Computed values

The (001) surface of DyNiIn2 (Cmcm) (3.7 Å film) was studied in MS-PBEl (remark: doubtful: it includes the strain energy of another functional's geometry), where its surface energy γ equals 1.26 J m-2. a Cs2HOCl(010) slab (P21/m) (9.3 Å thick layer) was studied in WC (remark: doubtful: it includes the strain energy of another functional's geometry), where its surface energy γ equals 0.15 J m-2. Within HSE06, a BaGeP2(110) slab (I-42d) (5.1 Å thick layer) is found to have a surface energy γ of 0.45 J m-2. The (100) surface of Rb4KF5 (I4/m) (8.8 Å film) was studied in HISS (remark: doubtful: it includes the strain energy of another functional's geometry), where its surface energy γ equals 0.25 J m-2. a CaPtCuGa2(100) slab (P4/nmm) (8.5 Å thick layer) was studied in r2SCAN+SOC (remark: doubtful: it includes the strain energy of another functional's geometry), where its surface energy γ equals 1.11 J m-2. a Sc4AgZn5(110) slab (P4/mmm) (4.6 Å thick layer) was studied in PBEsol, where its surface energy γ equals 1.32 J m-2. a TaNbC2(100) slab (P4/nmm) (7.9 Å thick layer) was studied in PBEsol, where its surface energy γ equals 3.55 J m-2. Within PBEsol, a ZrPtGa2(001) slab (Pnma) (9.8 Å thick layer) is found to have a surface energy γ of 2.00 J m-2. a CaO2(001) slab (Immm) (13.7 Å thick layer) was studied in optB88-vdW, where its surface energy γ equals 0.97 J m-2. Within LDA, a MgGa5(110) slab (C2/m) (11.0 Å thick layer) (remark: doubtful: it includes the strain energy of another functional's geometry) is found to have a surface energy γ of 0.67 J m-2. Within optB88-vdW, a ZrSnS4(110) slab (Imma) (5.1 Å thick layer) is found to have a surface energy γ of 0.55 J m-2. a CoNi(0001) slab (R-3m) (8.0 Å thick layer) was studied in MEAM (force field), where its surface energy γ equals 1.57 J m-2. Within PBEsol, a La4GaSb(100) slab (C2/c) (12.3 Å thick layer) is found to have a surface energy γ of 1.06 J m-2. Within PET-OMAD-S+D3(BJ) (machine-learned potential), an YScN2(110) slab (I41/amd) (16.6 Å thick layer) is found to have a surface energy γ of 2.95 J m-2. Within PET-OMat-S (machine-learned potential), the (001) surface of Ru5Ir6Co (Immm) (17.0 Å film) is found to have a surface energy γ of 3.07 J m-2. Within HSE12, an Ag3Cu2(101) slab (P4/nmm) (8.4 Å thick layer) (remark: doubtful: it includes the strain energy of another functional's geometry) is found to have a surface energy γ of 1.03 J m-2.